Calculated properties

am-InGaZnO4, In atom (bonded to 5 O; 2.67 Å from the defect) at interstitial H (charge +1; as a hydroxyl; nearest metals Zn at 2.2 Å, In at 2.5 Å, In at 2.6 Å, Ga at 2.6 Å and In at 2.7 Å)
functional: LAK on r2SCAN geometries
remark: such values missed their lab check, which had only other elements; a learned potential made the glass
C_Q(¹¹⁵In): -247 MHz

a-InGaZnO (In:Ga:Zn = 5:1:6), In atom (bonded to 5 O; 3.74 Å from the defect) at an O vacancy (charge +2; the missing O was bonded to 1 In and 3 Zn; nearest metals Zn at 2.0 Å, In at 2.3 Å, Zn at 2.4 Å, Zn at 2.5 Å and In at 3.6 Å)
functional: HSE06 on r2SCAN geometries
remark: such values missed their lab check, which had only other elements; a learned potential made the glass
C_Q(¹¹⁵In): 108 MHz

a-InGaZnO (In:Ga:Zn = 2:1:2), In atom (bonded to 6 O at 2.08 to 2.37 Å), non-defective cell, melt-quench realization 3
functional: r2SCAN with semicore states
remark: such values missed their lab check, which had only other elements; a learned potential made the glass; the sign means little, as η is near 1
C_Q(¹¹⁵In): 306 MHz

amorphous ternary oxide containing indium and zinc in a mole ratio of 1 to 2, In atom (bonded to 6 O at 2.09 to 2.36 Å), non-defective cell, melt-quench realization 1
functional: r2SCAN with semicore states
remark: such values missed their lab check, which had only other elements; a learned potential made the glass
C_Q(¹¹⁵In): 284 MHz

a-InGaZnO (In:Ga:Zn = 2:1:1), In atom (bonded to 5 O; to 6 O without the defect; 2.82 Å from the defect) at interstitial H (charge +1; as a hydroxyl; nearest metals Zn at 2.5 Å, In at 2.7 Å, In at 2.8 Å, In at 3.2 Å and In at 3.2 Å)
functional: LAK on r2SCAN geometries
remark: such values missed their lab check, which had only other elements; a learned potential made the glass; the sign means little, as η is near 1
C_Q(¹¹⁵In): 254 MHz

a-InGaZnO (In:Ga:Zn = 3:2:1), In atom (with a share of the trapped electrons; neighbours O at 2.05, 2.10 and 2.24 Å; nearest metal Ga at 2.62 Å; 2.09 Å from the defect) at an O vacancy holding one H (charge -1; as H on metal; the missing O was bonded to 2 In, 1 Ga and 1 Zn; nearest metals Ga at 2.1 Å, In at 2.1 Å, Zn at 2.4 Å, In at 2.5 Å and In at 3.6 Å)
functional: HSE06 on r2SCAN geometries
remark: such values missed their lab check, which had only other elements; a learned potential made the glass; metals trap two of the electrons, and in HSE06 such forms are almost never as stable as charge +1; includes a lasting rearrangement of the glass
C_Q(¹¹⁵In): -449 MHz
asymmetry parameter of the nuclear quadrupole interaction: 0.70

amorphous ternary oxide containing indium and zinc in a mole ratio of 5 to 1, In atom (bonded to 5 O; 3.04 Å from the defect) at interstitial H (charge -1; as a hydroxyl; nearest metals In at 2.5 Å, In at 2.6 Å, In at 2.6 Å, In at 2.7 Å and In at 3.0 Å)
functional: r2SCAN
remark: such values missed their lab check, which had only other elements; a learned potential made the glass; it may ionize in a larger cell; metals trap two of the electrons, and in HSE06 such forms are almost never as stable as charge +1; includes a lasting rearrangement of the glass
C_Q(¹¹⁵In): 279 MHz
asymmetry parameter of the nuclear quadrupole interaction: 0.39

a-InGaZnO (In:Ga:Zn = 3:1:1), In atom (with a share of the trapped electrons; neighbours O at 2.14, 2.17, 2.20 and 2.34 Å; nearest metal Ga at 2.73 Å; 1.45 Å from the defect) at an O vacancy (charge 0; the missing O was bonded to 2 In, 1 Ga and 1 Zn; nearest metals In at 1.4 Å, Ga at 1.7 Å, Zn at 2.5 Å, In at 2.5 Å and In at 3.7 Å)
functional: LAK on r2SCAN geometries
remark: such values missed their lab check, which had only other elements; a learned potential made the glass
C_Q(¹¹⁵In): -168 MHz
asymmetry parameter of the nuclear quadrupole interaction: 0.31